* cubic double perovskite AlO6Sr2Ta, ε_[001] = +2.4%, uniaxial: ωB97X average volume per atom 12.1 Å3/atom
* NaZnP (P-6m2): AM05 theoretical minimum vertical band gap 0.902 eV
* MnFePtAl (F-43m): r²SCAN (remark: doubtful: the run may have ended in a false, metastable or unconverged electronic or spin state) total magnetic moment per atom 1.48 Bohr magnetons per atom
* LiPdSiY (#216): r2SCAN50 theoretical minimum vertical band gap 3.103 eV
* Nb2NiRu (#123): GGA-PBEsol electronic DOS in a window of about ±0.2 eV centered on the Fermi energy 0.865 states/eV per atom, Fermi velocity averaged over the Fermi surface 5.035 10⁵ m/s
* Cd4SSe2Te3Zn2 (#1): MACE-MPA-0 (machine-learned potential) average volume per atom 30.1 Å3/atom
* BiO2PPd2Y2 (#99): mBEEF (remark: doubtful: it includes the strain energy of another functional's geometry) enthalpy of formation -1.97 eV per atom
* N6Ta5V (#174): PET-OMAD-S (machine-learned potential) (remark: without LO-TO splitting) highest phonon wavenumber at q = 0 (without LO–TO splitting) 727 cm-1
* SiSrZn (#194), in the unit cell of BaZnSi: GGA-PBEsol average nearest-neighbour interatomic distance 2.811 angstrom, mean Sr-site bond distance (CN = 12) 3.467 angstrom
* As2Ga3Sb (#8): GGA-PBEsol (remark: without LO-TO splitting) highest phonon wavenumber at q = 0 (without LO–TO splitting) 256 cm-1
* orthorhombic perovskite GaLaO3: SevenNet-l3i5 (machine-learned potential) (remark: doubtful: the cell and its end members may not have kept one structure) energy of mixing ΔE_mix (reference states: La2O3 and Ga2O3, both in space group Pbcn) -99.80 meV/atom
* Fe2Si (#164), +1.5% shear, axes [0001] and [11-20]: HSE electronic DOS in a window of about ±0.2 eV centered on the Fermi energy 0.362 states/eV per atom, spin polarization around the Fermi energy -42.51 %, maximum local spin moment 3.093 Bohr magnetons
* Ge2SSeTe2 (#156): vdW-DF-cx enthalpy of formation -0.09 eV per atom
* Cd4Se5Sn (#82), ε_biax = +3% in the (001) plane, all other strains zero: HSE theoretical VBM–CBM gap 1.82 eV
* TiSTe (P-6m2), at 3 GPa: HSE06+D3(BJ) electronic DOS in a window of about ±0.2 eV centered on the Fermi energy 0.475 states/eV per atom, spin polarization around the Fermi energy 15.40 %, maximum local spin moment 0.080 Bohr magnetons
* Sr4CaS5 (I4/mmm): GGA-PBEsol birefringence (n_e − n_o) 0.001